Formula, Symmetry, Theory, Energy of formation [eV per atom]
monoclinic SrGeV2O8, C2/m, DFT (LDA), -2.67
orthorhombic Y-Zn-Al compound Y2ZnAl, Amm2, PET-MAD-S 1.6 (machine-learned potential), -0.42